First-principles data

We ran PBE on SnNiCuAg in Pm and found that its N(E) within ~0.4 eV of EF is 0.446 states/eV per atom.
When Fe substituting for Rh in B2 RhAl in Pm-3m (1 in 16) is calculated with LDA, the N(E) within ~0.4 eV of EF is 0.266 states/eV per atom.
When InTiO3 in R3c is calculated with PBE, the N(E) within ~0.4 eV of EF is 0.493 states/eV per atom, the spin polarisation in the vicinity of the Fermi level is 51.32 % and the max. atomic spin moment ms is 0.417 Bohr magnetons.
We ran PBE on mercury chromium sulfide in I41/amd (remark: doubtful) and found that its N(E) within ~0.4 eV of EF is 0.070 states/eV per atom and its spin polarisation in the vicinity of the Fermi level is 36.39 %.